CoS (cobalt(II) sulfide) (F4̄3m, No. 216), transition: Néel by r²SCAN fit to orders, Monte Carlo => antiferromagnetic ordering temperature T_N by total-energy mapping 284 K [lab value: CoS (P63/mmc): Néel temperature 358 K]
CrClF₂ (I4₁/amd, No. 141), transition: Néel by r²SCAN+U fit to orders, Monte Carlo => antiferromagnetic ordering temperature T_N by total-energy mapping 77 K
LuRuO₄ (P2₁/c, No. 14), transition: Néel by r²SCAN fit to orders, Monte Carlo => antiferromagnetic ordering temperature T_N by total-energy mapping 135 K
K₂HgPdF₆ (Fm3̄m, No. 225), transition: Néel by r²SCAN fit to orders, Monte Carlo => antiferromagnetic ordering temperature T_N by total-energy mapping 64 K